We ran DFT-r2SCAN on Au2Al (Pnma) and found that its Al-site V_zz is 1.05 ×10²¹ V/m², its asymmetry parameter of the electric field gradient at Al is 0.01, its unsigned quadrupole coupling constant (QCC) of Al is 3.71 MHz and its position of the highest-frequency peak in the aluminum NQR spectrum is 1.11 MHz.

We ran r2SCAN+U on CrV2O6 (C2/m) and found that its Cr-site V_zz is -4.58 ×10²¹ V/m², its asymmetry parameter of the electric field gradient at Cr is 0.77, its unsigned quadrupole coupling constant (QCC) of Cr is 16.6 MHz, its position of the highest-frequency peak in the chromium NQR spectrum is 9.09 MHz, its V-site V_zz is 7.22 ×10²¹ V/m² and its asymmetry parameter of the electric field gradient at V is 0.91.

When TbSnGe (Cmcm) is calculated with DFT-r2SCAN, the Sn-site V_zz is -18.1 ×10²¹ V/m², the asymmetry parameter of the electric field gradient at Sn is 0.16, the Ge-site V_zz is -10.8 ×10²¹ V/m², the asymmetry parameter of the electric field gradient at Ge is 0.60, the unsigned quadrupole coupling constant (QCC) of Ge is 51.3 MHz and the position of the highest-frequency peak in the germanium NQR spectrum is 8.31 MHz.

When Sr2FeVO6 (P4/mmm) is calculated with r2SCAN+U, the V-site V_zz is -8.51 ×10²¹ V/m², the asymmetry parameter of the electric field gradient at V is 0.00, the unsigned quadrupole coupling constant (QCC) of V is 10.7 MHz and the position of the highest-frequency peak in the vanadium NQR spectrum is 2.29 MHz.

We ran DFT-r2SCAN on Ba6AgIn2N (P21/c) and found that its N-site V_zz is -0.56 ×10²¹ V/m², its asymmetry parameter of the electric field gradient at N is 0.32, its unsigned quadrupole coupling constant (QCC) of N is 0.279 MHz and its position of the highest-frequency peak in the nitrogen NQR spectrum is 0.231 MHz.

When BaPd2As (I41/amd) is calculated with r2SCAN+rVV10, the Ba-site V_zz is 9.38 ×10²¹ V/m², the asymmetry parameter of the electric field gradient at Ba is 0.00, the unsigned quadrupole coupling constant (QCC) of Ba is 53.5 MHz, the position of the highest-frequency peak in the barium NQR spectrum is 26.8 MHz, the As-site V_zz is -4.28 ×10²¹ V/m² and the asymmetry parameter of the electric field gradient at As is 0.00.

When Pr5B2C5 (P4/ncc) is calculated with DFT-r2SCAN, the B-site V_zz is -3.06 ×10²¹ V/m², the asymmetry parameter of the electric field gradient at B is 0.01, the unsigned quadrupole coupling constant (QCC) of B is 3.00 MHz and the position of the highest-frequency peak in the boron NQR spectrum is 1.50 MHz.

We ran DFT-r2SCAN on Rb2KHfOF5 (I4mm) and found that its O-site V_zz is -4.88 ×10²¹ V/m², its asymmetry parameter of the electric field gradient at O is 0.00, its unsigned quadrupole coupling constant (QCC) of O is 3.02 MHz and its position of the highest-frequency peak in the oxygen NQR spectrum is 0.905 MHz.